Simulation summary

At the SevenNet-l3i5 (machine-learned potential) level, HfSrI2 [P-3m1] shows a lowest optical phonon frequency at Γ (imaginary shown as negative) of 61.13 cm-1.
According to PBE, Cr2MgO4 [Cmc2_1] has a net magnetic moment μ of 0.00 Bohr magnetons per atom.
According to PBE+D3(BJ), alpha-SnO [P4/nmm] (+2.4% biaxial strain in the (001) plane) has a calculated minimum direct band gap of 1.832 eV. As measured, unstrained SnO (P4/nmm) has a smallest direct gap of 2.27 eV.
According to PBE, alpha-LiAlO2 [R-3m] (+2% biaxial strain in the (0001) plane) has a unit-cell edge length a of 2.882 angstrom, a unit-cell parameter c of 14.27 angstrom, a calculated density of 3.199 g/cm^3, a mean nearest-neighbour distance of 2.000 angstrom, a shortest Al–neighbor distance in the first coordination shell of 1.950 angstrom and a distance from Al to its farthest first-shell neighbor of 1.950 angstrom. When unstrained LiAlO2 (α, R-3m) is measured, a = 2.799, c = 14.18 Å and the density is 3.41 g/cm³.
According to LDA, rutile VO2 [P4_2/mnm] (+3% uniaxial strain along [100], other dimensions held) has a net magnetic moment μ of 0.29 Bohr magnetons per atom.
At the PBEsol level, ZnCdS2 [P3m1] (at 6 GPa) shows an electron effective mass of 0.16 m_e.
At the HSE06@PBE level, Au3KO2 [P-3m1] shows a calculated bandgap of 2.63 eV.
At the MS2 level, AgS [F-43m] shows an electronic DOS in a window of about ±0.2 eV centered on the Fermi energy of 0.901 states/eV per atom and a mean magnitude of the group velocity on the Fermi surface of 4.749 10⁵ m/s.
At the r²SCAN+D3(BJ) level, a sheet of Sb2SSeTe (+1.5% biaxial strain in its plane) (remark: doubtful) shows an ionization energy of 5.17 eV.
According to PBEsol, Al2InN3 [P6_3mc] (+2.25% shear strain between [1-100] and [0001]) has a mean nearest-neighbour distance of 1.923 angstrom, a shortest N–neighbor distance in the first coordination shell of 1.870 angstrom and a distance from N to its farthest first-shell neighbor of 2.184 angstrom.
According to PBE, Pb2ZrSnO6 [P4mm] has a calculated bandgap of 2.42 eV.
According to PBE, InCoNi [P6_3/mmc] (at 8 GPa) (remark: doubtful) has a largest on-site spin moment of 0.606 μB.